Simulation summary

* AlSn16(BF4)7F28(100) surface in Cm: r2SCAN+rVV10 surface energy 0.2 J/m²